crystal	case	theory	remark	log10 of the reaction rate per free site in s⁻¹ from the gas phase at 1 Torr and 250 °C	log10 of the reaction rate per free site in s⁻¹ from the gas phase at 1 Torr and 600 °C	log10 of the rate constant in s⁻¹ for passage from the adsorbed state through the TS at 25 °C	log10 of the rate constant in s⁻¹ for passage from the adsorbed state through the TS at 250 °C	log10 of the rate constant in s⁻¹ for passage from the adsorbed state through the TS at 600 °C
α-cristobalite SiO2(101) with 4.9 single silanols per nm²	etch step (*O)2(*S)SiF + HF(g) → (*O)2SiF2 + *SH (HF breaking the Si-S back bond; S in place of one of the site's O neighbours), 1.63 nm² cell	transition-state theory on rev-vdW-DF2//r2SCAN+rVV10	r2SCAN+rVV10 missed its lab check on barriers; a higher saddle may lie on the way	-5.7	-2.4	-12.0	-1.5	4.2